## Ba3Sr3Pb2SO in I-42m
SevenNet-0 (machine-learned potential) results
remark: doubtful: the cell and its end members may not have kept one structure
ΔH_mix relative to Ba₃Sr₃Pb₂O₂ (P4̄m2) and Ba₃Sr₃Pb₂S₂ (P4̄m2): 22.90 meV atom⁻¹

## Pb₄Sr₆Ba₆S₃O in Fmm2, #42
SevenNet-0 (machine-learned potential) results
remark: doubtful: the cell and its end members may not have kept one structure
ΔH_mix relative to Ba₃Sr₃Pb₂O₂ (P4̄m2) and Ba₃Sr₃Pb₂S₂ (P4̄m2): 16.08 meV atom⁻¹